clean (111) surface of copper, surface Cu atom (bonded to 9 Cu, and to Bi of the adsorbate; level with the adsorbate-free surface's top heavy atom; one of 3 alike) beside reacted BiCl3 (split into Bi (on Cu) and 3 × Cl (on Cu)), coverage 1.14 per nm² by PBEsol ΔSCF on r²SCAN+rVV10 geometries (remark: its lab check passed, but had no case like this; other products may be lower) => core-level Cu 2p3/2 binding energy (from the Fermi level, calibrated to one measured line) 932.86 eV, core-level Cu 2p3/2 binding-energy shift (relative to the substrate's own line) 0.05 eV